First-principles data

With r²SCAN+D3(BJ), we obtain for ordered Si₀.₂₅Ge₀.₇₅C (No. 215) a m_h* (harmonic average over directions) of 0.432 m_e.
With revPBE, we obtain for ZrMoO₅ (No. 6) (-0.5% biaxial strain in the (010) plane) a m_h* (harmonic average over directions) of 1.941 m_e, a strain energy of 0.624 meV atom⁻¹ and an average in-plane stress (σ_xx + σ_yy)/2 (tensile > 0) of -1.414 GPa.
Calculations on Rb₅CuSe₃ (No. 189) (+3% biaxial strain in the (11-20) plane, other dimensions held) with GGA-PBEsol (remark: doubtful: the gap is so narrow that the bands may be inverted) yield a m_h* (harmonic average over directions) of 2.788 m_e.
With GGA-PBEsol, we obtain for SbFeO₂F₂ (No. 15) (+1% biaxial strain in the (100) plane) (remark: doubtful) a m_h* (harmonic average over directions) of 1.002 m_e.
With rSCAN, we obtain for HfSnO₄ (No. 65) (-2% uniaxial strain along [010]) a m_h* (harmonic average over directions) of 1.628 m_e.
With PBE+D3(BJ), we obtain for Al2NP (P-6m2) (remark: doubtful: it relaxed to a cell whose proportions differ from the given one's by over 8%) a m_h* (harmonic average over directions) of 1.207 m_e.
Calculations on Mg₄As₂Te (No. 187) with PBEsol+SOC (remark: doubtful) yield a m_h* (harmonic average over directions) of 0.437 m_e.
With AM05, we obtain for LiLaV2O7 (I-4m2) (remark: doubtful: the gap is so narrow that the bands may be inverted) a m_h* (harmonic average over directions) of 1.352 m_e.
With GGA-PBE, we obtain for ordered W₀.₅Mo₀.₅O₃ (No. 38) (remark: doubtful) a m_h* (harmonic average over directions) of 1.773 m_e.
With GGA-PBE, we obtain for ordered Sn₀.₅GeSi₁.₅N₄ (No. 6) (remark: doubtful) a m_h* (harmonic average over directions) of 1.721 m_e.
With GGA-PBE, we obtain for ordered MgZr₀.₅Ti₀.₅O₃ (No. 123) (remark: doubtful) a m_h* (harmonic average over directions) of 1.955 m_e.
Calculations on AlB₅N₆ (No. 38) (at 6 GPa) with LAK (remark: doubtful) yield a m_h* (harmonic average over directions) of 1.139 m_e.